First-principles data

Formula; Space group; Theory; Remark; Computed bandgap [eV]
TlOH; #4; r²SCAN+rVV10; -; 1.58
NaCaTaS4; #11; DFT-HSE06; -; 3.13
BaCuSbTe3; #11; DFT-HSE06; -; 1.05
C14H12CdN4O5S2; #15; r²SCAN+rVV10; -; 2.50
MgNi3Si2; #191; DFT-HSE06; -; 0.00
YSc2Ir; Pnma; DFT-r2SCAN; -; 0.00
K2CuMgCl5; #36; DFT-HSE06; -; 3.93
K2TlScBr6; #146; DFT-HSE06; -; 3.98
Ba2Ca2P2O; #139; GW (G₀W₀@r²SCAN); -; 1.49
SnGe2Se2S; #36; DFT-HSE06; -; 1.65
Sr2YBiO6; C2/m; DFT-HSE06; -; 3.72
LaY2Pt2; #127; DFT-r2SCAN; -; 0.00
Y2MgMnC; P4/mmm; DFT-r2SCAN; -; 0.00
Y2CrPt3Si4; #115; DFT-r2SCAN; -; 0.00
Y3SnSe6; #36; r²SCAN+rVV10; -; 0.00
TiCoIr6; #123; DFT-r2SCAN; -; 0.00
Ag(O2)F; P21; DFT-HSE06; -; 1.85
Ag2AuNpO6; #12; DFT-HSE06; -; 1.40
CuAgIn; #46; DFT-r2SCAN; -; 0.00
Rb5SiAs3; Pnma; r²SCAN+rVV10; -; 0.83
NiTi2O2(PO4)2; P21/c; r²SCAN+U; -; 3.41
HgInSI; P3m1; DFT-HSE06; -; 1.53
YFe; #62; DFT-r2SCAN; -; 0.00
NbVO4; #13; r²SCAN+U; -; 1.44
LaCr2P2; I4/mmm; DFT-r2SCAN; -; 0.00
V2Cr4Si5; #72; DFT-HSE06; -; 0.00
K3Yb(PO4)2; #12; DFT-HSE06; -; 4.46
Sr2HoMoO6; #14; DFT-HSE06; 4f levels left out; 1.35
Ca2Ni4Ga3Ge; #115; DFT-r2SCAN; -; 0.00
TlCdO(AsO4); #15; DFT-HSE06; -; 2.26
Rh2RuO6; #136; DFT-HSE06; -; 0.00
LaCuZn; #62; DFT-r2SCAN; -; 0.00